First-principles data

When AlAsB₂P₂ (I4̄m2, No. 119) is calculated with DFT-r2SCAN (remark: doubtful), the conduction-band effective mass is 0.35 m0.